Computed values

crystal; symmetry; system; functional; result; experiment
rhombohedral BiBO3 (bismuth orthoborate); R-3c, #167; -; r²SCAN+D4; ρ 6.87 g/cm3; -
trigonal TaMnSb2; P-3m1, #164; -; r2SCAN; magnetization M 1.0 μB per atom; -
monoclinic Al(OH)3 (ATH); Cm, #8; -; r²SCAN+rVV10; "ρ 2.59 g/cm3; energy above the convex hull of competing phases 18 meV/atom; cohesive energy per atom 4.67 eV atom⁻¹"; "Al(OH)3 (P21/c): cohesive energy 716.42 kcal/mol (enthalpy of atomisation at 298.15 K); Al(OH)3 (gibbsite, P21/c): density 2.4 g/cm³ (average for mineral)"
tetragonal FeVReO6; P-42_1m, #113; -; r²SCAN+rVV10; atomic volume 10 Å^3/atom; -
cubic Sr2ZrGeO6; Fm-3m, #225; -; r2SCAN; atomic volume 12 Å^3/atom; -
cubic NpNi4Cd; F-43m, #216; -; r2SCAN; E_form -0.2 eV atom⁻¹; -
orthorhombic Mn5Co4B3; Amm2, #38; -; r2SCAN; atomic volume 10 Å^3/atom; -
orthorhombic GdAgTiO4; Pnma, #62; -; r²SCAN+U; atomic volume 15 Å^3/atom; -
monoclinic Na2US3; C2/m, #12; -; r²SCAN+rVV10; E_form -1.7 eV atom⁻¹; -
monoclinic Na2Ti3O6; C2/m, #12; -; r2SCAN; calculated electronic band gap 0.0 eV; -
KZnSb; P213; -; r2SCAN; E_form -0.4 eV atom⁻¹; -
cubic RbCa(O2)3; Pm-3, #200; -; r2SCAN; atomic volume 14 Å^3/atom; -
HgO; P3112; -; r²SCAN+D4; ρ 10.50 g/cm3; HgO (montroydite, orthorhombic, Pnma): density 11.14 g/cm³
trigonal AuOBr; P3m1, #156; -; r²SCAN+rVV10; magnetization M 0.0 μB per atom; -
cubic TiFe2Co; F-43m, #216; -; PBE; "ρ 7.43 g/cm3; energy above the convex hull of competing phases 15 meV/atom; cohesive energy per atom 5.27 eV atom⁻¹; density of states at the Fermi level 0.52 per eV per atom"; -
orthorhombic CsCaThCl7; Cmcm, #63; -; r²SCAN+rVV10; magnetization M 0.0 μB per atom; -
trigonal Li2NiS2; P-3m1, #164; -; r²SCAN+rVV10; magnetization M 0.0 μB per atom; -
VO(OH); Pmn21; kelvin: 600; PBEsol+DMFT on the frontier bands at 600 K, paramagnetic; "paramagnetic DMFT energy gap in a low-energy model of the frontier bands 1.8 eV; persistent local magnetic moment along one axis in the paramagnetic state (frontier-band DMFT) 2 μ_B; instantaneous m_loc along one axis (DMFT, frontier bands) 1.99 μ_B"; -
cubic Pd3Hg4Pb3; Im-3m, #229; -; r²SCAN+rVV10; atomic volume 22 Å^3/atom; -
Sr2SnS4; Ama2; -; r2SCAN; E_form -1.6 eV atom⁻¹; -
tetragonal ordered BaMg0.5Hg0.5O2; P4/mmm, #123; -; HSE06; calculated electronic band gap 1.7 eV; -
Li2Ba; P6/mmm; -; r2SCAN; "ρ 2.14 g/cm3; cohesive energy per atom 1.69 eV atom⁻¹; density of states at the Fermi level 0.68 per eV per atom"; -
tetragonal Ba2CoFe2O7; P-42_1m, #113; -; r²SCAN+U; "magnetisation with non-collinear order allowed 0.17 T; net magnetization per magnetic atom after relaxation of the spin directions 0.97 μ_B"; -
monoclinic TlMnF4; C2/c, #15; -; r²SCAN+rVV10; "ρ 6.32 g/cm3; energy above the convex hull of competing phases -29 meV/atom; cohesive energy per atom 4.19 eV atom⁻¹"; -